First-principles data

We ran rev-vdW-DF2//r2SCAN+rVV10 on the reaction HCl(g) → Cl(surface) + 1/2 H2(g) on initially bare Cu(111), after adsorbing 4.6 Cl per nm² (0.66 nm² cell) (remark: r2SCAN+rVV10 missed its lab check) and found that its average ΔE of reaction over the coverage range from zero to the present coverage is -1.09 eV.

When interstitial H next to interstitial O in HfZrO4 [Pc] (polar orthorhombic phase, Hf and Zr in alternate (001) planes, charge +1, on the O site with 2 Zr at 2.04 to 2.16 Å and 1 Hf at 2.13 Å) is calculated with DFT-r2SCAN (remark: such values missed their lab check, which had only other elements), the Zr 3d binding energy shift relative to defect-free bulk in the initial-state approximation (single atom 1.7 Å from the defect centre) is 0.15 eV, the Hf 4f binding energy shift relative to defect-free bulk in the initial-state approximation (single atom 2.2 Å from the defect centre) is 0.35 eV, the Hf 4f binding energy shift relative to defect-free bulk in the initial-state approximation (single atom 2.8 Å from the defect centre) is 0.28 eV, the Zr 3d binding energy shift relative to defect-free bulk in the initial-state approximation (single atom 3.1 Å from the defect centre) is 0.17 eV and the Zr 3d binding energy shift relative to defect-free bulk in the initial-state approximation (single atom 4.0 Å from the defect centre) is 0.14 eV.

When a surface Ru atom (bonded to 6 Al and 4 Ru, and to Cl and Mo of the adsorbate; 0.3 Å above the adsorbate-free surface's top heavy atom) beside reacted MoO2Cl2 (split into Cl2MoO (on Al and Ru) and O (on Al and Ru)) on bare RuAl(110) (coverage 1.00 per nm²) is calculated with PBEsol ΔSCF on r2SCAN+rVV10 geometries (remark: its lab check passed, but had no case like this; its calibration, in a metal, may not carry over; other products may be lower), the Ru 3d5/2 XPS peak position on a Fermi-referenced binding-energy scale calibrated with one measured line is 279.16 eV.

We ran DFT-HSE06 on HfVP [Pnma] (r2SCAN structure, axes b < a < c) and found that its mean Fermi velocity v_F is 4.59 ×10⁵ m/s.

When a zirconium self-interstitial in Al-Zr compound Al3Zr [I4/mmm] (D0_23 structure) is calculated with DFT-r2SCAN (remark: not checked against measurements; its lowest form is Zr on Al's site plus Al interstitial), the pressure derivative of the migration enthalpy, ∂H_m/∂p, for jumps within the basal plane is 8.0 Å^3, the harmonic TST attempt frequency (Vineyard) for basal-plane hops is 4.7 THz and the unstable-mode frequency (magnitude) at the saddle point for a jump in the ab plane is 3.1 THz.

When tetragonal (P42/nmc) HfO2 with Ba on 3.12% of the cation sites and compensating vacancies on 1.56% of the O sites (clamped to the polar phase's (001) plane at +1% biaxial strain, in its own lowest orientation, one quasi-random Hf31BaO63 cell) is calculated with r2SCAN+rVV10 (remark: the tetragonal cell is distorted, and is tetragonal only on average), the volumetric mass density is 10.167 g/cm^3 and the effective polar phonon frequency ω_eff is 229 cm^-1.

When the gas-phase dissociative ionization e⁻ + P(NMe2) → P + NMe2⁺ + 2 e⁻ is calculated with PBE0-D3(BJ)//ωB97X-D3(BJ) (remark: not checked against measurements; a ground state's spin is unsure; the ion is taken intact, though it has a lower isomer), the thermodynamic energy threshold E_thr at 0 K is 11.49 eV.

We ran r2SCAN + Boltzmann transport with a constant mean free path on Ti3Pt5 [Ibam] (r2SCAN structure, axes a < c < b) (remark: this method missed its lab check) and found that its ordinary R_H (B ∥ a, B → 0, 295 K) is 0.435 ×10⁻¹⁰ m³/C, its ordinary Hall coefficient R_0 at 295 K in a weak field parallel to b (negative for electron-like carriers) is 1.41 ×10⁻¹⁰ m³/C, its ordinary Hall resistivity per unit field ρ_H/B at 295 K for weak B along c (negative for electron-like conduction) is 3.16 ×10⁻¹⁰ m³/C and its 295 K ordinary Hall coeff. (low field, avg. over directions, − for electrons, + for holes) is 1.67 ×10⁻¹⁰ m³/C.

When a hydroxyl's O at an O vacancy holding two H (charge +2) in InGaZnO4 in a low-density amorphous state at 5.53 g/cm³ is calculated with r2SCAN ΔSCF (remark: a learned potential made the glass; without the cell's charged background, about 0.2 eV higher per unit of positive charge; some sites include a lasting rearrangement of the glass), the O 1s BE shift vs. the defect-free film's O mean (average of 8 sites) is 1.76 eV, the XPS binding-energy shift of O 1s from the oxygen average in the defect-free film (lowest value among 8 sites) is 1.07 eV and the highest of 8 site-resolved oxygen 1s binding-energy shifts, with the oxygen mean in the defect-free film taken as zero is 2.36 eV.

We ran rev-vdW-DF2 on the iridium boride IrB [Cmcm] and found that its maximum phonon frequency without LO-TO splitting is 692 cm^-1, its zero-point energy is 0.064 eV atom⁻¹ and its vibrational contribution to the molar entropy at 298 K, per mole of formula units is 45.1 J/(mol K).

When the reaction SiCl* + H* → HCl* + Si* on Si-terminated tetragonal MoSi2(112) precovered with 14.5 O per nm² (supercell area of 1.24 nm²) is calculated with harmonic transition-state theory on optB88-vdW//rev-vdW-DF2 (remark: the same calculation in rev-vdW-DF2 missed its lab check on clean surfaces' barriers; the surface itself rearranges; the layer rearranges into a higher form than its reference, and a lower one may exist; the layer has a lower arrangement that the search missed; the barrier may be too high, as the path starts above the reactants' lowest state; may include a further rebuilding of the surface), the log10 k_fwd (s⁻¹ per site, unit coverages) at 200 °C is -28.8, the log10 k_fwd (s⁻¹ per site, unit coverages) at 300 °C is -21.5, the log10 k_fwd (s⁻¹ per site, unit coverages) at 400 °C is -16.3 and the log10 of the reverse reaction rate per site in s⁻¹ at unit coverages and 300 °C is 1.9.

When the second transition state in the aqueous cleavage of the Si-O bond of Si(NH2)3-OSiH3 (a cluster model of silicon oxynitride) by H3PO4 (3 further explicit waters, etchant at 1 mol/L, associative path; at this point: 2 H transfers) is calculated with B3LYP-D4/C-PCM, the d(Si–O) for the bond to the leaving group is 1.883 Å and the magnitude of the imaginary wavenumber is 411 cm^-1.

We ran DFT-r2SCAN on antipolar orthorhombic Pbca Hf0.5Zr0.5O2 with a strontium cation fraction of 6.25% and a compensating oxygen-vacancy concentration of 3.12% of O sites (zero external stress, random alloy modelled by one Hf15Zr15Sr2O62 SQS) (remark: not checked against measurements) and found that its relative energy (polar Pca2_1 phase = 0) is -19.6 meV per formula unit.

When the Σ3 (11-1)//(-1-15) asymmetric [1-10] tilt grain boundary in cubic diamond C is calculated with DFT-r2SCAN (remark: not checked against measurements; a lower structure may exist; the boundary was relaxed in a higher electronic state), the Griffith work of fracture to the crystal's plain, relaxed surfaces is 8.85 J m-2.

We ran r2SCAN+rVV10 on the band of the antisymmetric Si-N stretch of N bonded to Hf and two Si (mixed with the Hf-N stretch of N bonded to Hf and two Si; one mode per cell) at the reacting site after the step Hf(NEtMe)4 → Hf(NEtMe)3* + NEtMe* on bare (0001) facet of β-phase Si3N4 (1.5 nm² surface cell) (remark: not checked against measurements; the product may have lower forms) and found that its I_IR per cell (E ⊥ surface) is 85 km/mol.

We ran B3LYP-D4/C-PCM on the first transition state in the aqueous cleavage of the Si-Si bond of Si(SiH3)(OH)2-SiH3 (a cluster model of silicon) by NH3 (3 further explicit waters, etchant at 1 mol/L, associative path; at this point: Si-N forms) and found that its internuclear distance of the scissile Si–Si bond to the leaving group is 2.348 Å, its magnitude of the imaginary wavenumber is 56 cm^-1, its Si···N distance for the bond being formed is 2.544 Å and its ∠(forming bond, bond to LG) is 79 degrees.